{"compound": "FeSe2O5", "space_group": "Pbcn, orthorhombic", "method": "r2SCAN+U", "energy above the convex hull [meV per atom]": 32, "density [g/cm^3]": 4.39}
{"compound": "TaMnGaC", "space_group": "P-3m1, trigonal", "method": "r²SCAN", "slope of ln(magnetic moment) vs. ln(volume)": 1.03, "modulus of hydrostatic compression [GPa]": 178}
{"compound": "HgCdSnSe4", "space_group": "I-4, tetragonal", "method": "r2SCAN+rVV10", "ab-plane hole mass [m_0]": 0.61, "hole effective mass along c [m_0]": 0.71}
{"compound": "LaYGeCl2", "space_group": "P3m1", "method": "r2SCAN+rVV10", "enthalpy of formation [eV/atom]": -1.97}
{"compound": "Rb3K2AuSb2", "space_group": "R-3m, rhombohedral", "method": "r2SCAN+rVV10", "energy above the convex hull [meV per atom]": 0.0, "cohesion energy [eV/atom]": 2.31, "density [g/cm^3]": 4.27, "formation energy with SOC [eV/atom]": -0.593}
{"compound": "Ni9Ga2Al", "space_group": "P4/mmm, tetragonal", "method": "r²SCAN", "cell volume per atom [Å^3/atom]": 11.0}
{"compound": "SrRhAuGa2", "space_group": "P4/nmm, tetragonal", "method": "r²SCAN", "reflectance trough wavelength [nm]": 740, "dip reflectance [%]": 59}
{"compound": "C13H13BrF3NO5", "space_group": "P-1, triclinic", "method": "r2SCAN+rVV10", "energy above the convex hull [meV per atom]": 253, "cohesion energy [eV/atom]": 4.80, "density [g/cm^3]": 1.81}
{"compound": "CaPdAg4", "space_group": "F-43m, cubic", "method": "r²SCAN", "elastic shear modulus [GPa]": 29.8, "elastic modulus (E) [GPa]": 80.0, "Poisson's ratio σ": 0.34, "density [g/cm^3]": 8.34, "modulus of hydrostatic compression [GPa]": 85.4, "universal anisotropy": 0.23}
{"compound": "C10H16N8O3", "space_group": "I41, tetragonal", "method": "r2SCAN+rVV10", "energy separation ΔE to the next valence band [eV]": 0.00}
{"compound": "RbCeBeSe3", "space_group": "P21/m, monoclinic", "method": "r2SCAN+rVV10", "cell volume per atom [Å^3/atom]": 30.1}
{"compound": "La2Rh3Au4", "space_group": "Fmmm, orthorhombic", "method": "r²SCAN", "Fermi-level DOS including spin-orbit effects [per eV per atom]": 0.59}
{"compound": "RbTi2Cl6", "space_group": "C2/m", "method": "r2SCAN+U+rVV10", "effective mass of electrons [m_0]": 5.30}
{"compound": "C12H22CoO6", "space_group": "P-1, triclinic", "method": "r2SCAN+rVV10", "calculated band gap [eV]": 1.63}
{"compound": "Co3PdGa4", "space_group": "Pmmm", "method": "r²SCAN", "C11 [GPa]": 253, "C12 [GPa]": 137, "C13 [GPa]": 135, "C22 [GPa]": 283, "C23 [GPa]": 85.1, "C33 [GPa]": 281}
{"compound": "C10H7Cl2NO", "space_group": "P-1, triclinic", "method": "r2SCAN+rVV10", "electron effective mass at 8° from the normal to the ab plane [m_0]": 5.5, "electron effective mass at 8° from [110] [m_0]": 14, "electron effective mass at 10° from [1−10] [m_0]": 24}